Task: estimate the rev-vdW-DF2 result for SiH<sub>3</sub>Cl adsorbed on Si-terminated TaSi<sub>2</sub>(10-12) precovered with 6.5 I per nm² (supercell area of 1.53 nm²) (remark: the surface itself rearranges; an adsorbed state may be short-lived).
Answer: total net Bader charge summed over the adsorbate atoms -0.02 e, Δφ on adsorption -0.01 eV and highest harmonic vibrational frequency of the adsorbate 2199 cm^-1

Task: estimate the r²SCAN result for an interstitial Ag atom in amorphous hydrogenated silicon nitride, a-SiN:H, containing 20 at.% H (charge state q = 0, lowest-energy site per supercell, averaged over supercells) (remark: not checked against measurements; the glass is a bond-switching model; the glass settled further in some cells).
Answer: incorporation energy with respect to bulk Ag 2.13 eV and solution energy relative to a free Ag atom -0.74 eV

Task: estimate the r2SCAN+rVV10 result for a shorted capacitor of wurtzite ZnO (0001) between Co(0001) electrodes (8 cation planes thick, hcp Co strained to fit the film, abrupt single-domain model) (remark: not checked against measurements; an electrode reconstructed).
Answer: out-of-plane lattice strain in the center of the film relative to bulk under the same in-plane strain 0.2 %

Q: What does RPBE give for a CsCl-type RuAl bicrystal with Ni-for-Ru substitution at its Σ5 (210)[001] symmetric tilt boundary (areal solute density 0.84 atoms/nm²) (remark: not checked against measurements; the solute's site lies off the boundary plane)?
A: The segregation energy from the same sort of site in bulk RuAl (negative if bound) at the most stable site is 0.09 eV.